First-principles data

Compound & Symmetry & Case & Theory & Result \\
\hline
Ge$_2$HfRu$_3$SiZr$_2$ & #38 & - & HSE06 & E$_f$ -1.03 eV/atom \\
PtSeSn & #29 & - & optB88-vdW & average electron effective mass 0.16 mₑ \\
ordered Mg$_{1.5}$Cd$_{0.5}$Ge & #224 & - & PET-OMat-S (machine-learned potential) & transverse acoustic velocity v$_T$ in polycrystalline form 2.494 km s⁻¹; Debye temperature from elastic wave velocities 292.1 K \\
CoPtCu2 & P4mm & (110) surface, 5.6 Å film & EAM (force field) & surface formation energy 2.11 J/m2 \\